Computed values

r²SCAN predicts that InAl₂NP₂ (space group Pm, monoclinic) has a mixing enthalpy with respect to Pm In₃NP₂ and Pm Al₃NP₂ of 22.11 meV per atom.